DFT results

Calculations on a (110) film of RbScO2 (about 10 Å thick (on the ordered crystal's own axes), with Na for the outermost Rb) with HISS yield a CBM depth below vacuum of 1.50 eV.
Calculations on CsMgTlF4 (I4mm) with DD-RSH-CAM yield a computed widest band gap in the vicinity of the Fermi level of 7.310 eV and a computed E_LUMO − E_HOMO of 7.310 eV.
Calculations on a neutral hafnium vacancy (VHf) (14-fold site) in InRh4Hf3 (R-3m, No. 166) (32-atom host supercell) with DFT-PBEsol yield an electronic density of states near the Fermi level (within about 0.4 eV) of 0.662 states/eV per atom.
Calculations on a neutral K vacancy in K2NaInP2 (C2/c) (24-atom cell) with HSEsol yield a computed widest band gap in the vicinity of the Fermi level of 1.760 eV and a computed E_LUMO − E_HOMO of 0.000 eV.
Calculations on a 2D form of CaPS3 with PBEsol+D3(BJ) yield a CBM depth below vacuum of 4.24 eV.
With DFT-r2SCAN, we obtain for Ni8PtCo2 (001) (C2/m, No. 12) (film 10.7 angstroms in thickness) a mean nearest-neighbour distance of 2.413 angstrom, a height difference between the highest and lowest nuclei in the film of 10.20 angstrom and a minimum interatomic distance of 2.375 angstrom.
Calculations on a mercury-for-zinc substitution (HgZn) in Zn3Cu2Sc3 (P-62m, No. 189) (1 of 9 replaced) with r2SCAN+SOC yield a substitution energy of -0.37 eV.
Calculations on In2TaTi3 (110) (P4/mmm, No. 123) (film 7.0 angstroms in thickness) with DFT-HSE06 yield a work function of 4.49 eV.
Calculations on Al5GaAs5Sb (Pm, No. 6) with DFT-r2SCAN yield a lattice parameter a of 7.051 angstrom, a length of lattice vector b of 4.072 angstrom and a cell length c of 9.969 angstrom.
Calculations on In2PdSc (C2/m, No. 12) with PET-MAD-S 1.6 (machine-learned potential) yield a lowest q = 0 optical phonon frequency ν_opt (minus sign if imaginary) of 59.96 cm⁻¹.
With MACE-MPA-0 (machine-learned potential), we obtain for Al4CuNi5 (P4/mmm, No. 123) a Voigt–Reuss–Hill shear modulus of 62.06 GPa, a Young's modulus E in the Hill approximation of 165.5 GPa, a C11 of 192.8 GPa, a C12 of 155.8 GPa, a C13 of 146.6 GPa and a C33 of 209.3 GPa.
With DFT (LDA), we obtain for Al2Ta3 (100) (P4/mbm, No. 127) (film 13.8 angstroms in thickness) an electronic density of states near the Fermi level (within about 0.2 eV) of 0.619 states/eV per atom.